DFT results

CaPd2F11 (112) surface (space group I4/mcm, no. 140), F termination above 2 F, 2 F and Pd by r2SCAN (remark: The work function lies outside the usual range, so it may be wrong) => surface energy γ 0.20 J m-2